Mn3NZn (Pm-3m, No. 221), -2% biaxial strain parallel to (001); GGA-PBEsol; total magnetic moment per atom 0.7 μB per atom
InNi3Sn3 (Cm, No. 8); SevenNet-0 (machine-learned potential); E_form -0.2 eV/atom
CoH11NaZr2 (C2/m, No. 12); SCAN; calculated bandgap energy 0.0 eV
ScGaO3 (C2/m); SevenNet-l3i5 (machine-learned potential); lowest zone-center optical phonon frequency (negative if imaginary) -36.07 cm-1
hcp copper, +3% biaxial strain parallel to (11-20); GGA-PBEsol; lowest zone-center optical phonon frequency (negative if imaginary) 89.02 cm-1
CdPb3S4 (R-3m, No. 166), +1% biaxial strain parallel to (0001); GGA-PBE; out-of-plane strain ε⊥ for the (0001) orientation -1.002 %
GeS6SiW (P2, No. 3); LDA (remark: doubtful: it includes the strain energy of another functional's geometry); E_form -0.2 eV/atom
Br6Cs2LiSb (Amm2, No. 38); GGA-PBE; longest Li–X distance (X = first-shell neighbor) 3.218 Å